r²SCAN run on Zn substituting for Al at the (211) twin boundary in θ-CuAl2, 1.36 solute atoms per nm² (remark: may include another fault beside the boundary) finished: shortest Zn-Cu distance = 2.45 Å, shortest Zn-Al distance = 2.54 Å, Bader charge of the Zn solute = -0.48 e, expansion normal to the boundary, relative to the clean one = -0.01 Å